formula & space group & theory & min. optical phonon freq. at Γ (imag. as negative) [cm^-1] & κl,avg (300 K) [W m-1 K-1] & directionally averaged lattice thermal conductivity at 300 K without isotope scattering [W m-1 K-1] \\
\hline
monoclinic AsB3PSb & Cm & r²SCAN & 155.8 & 150.7 & 174.8 \\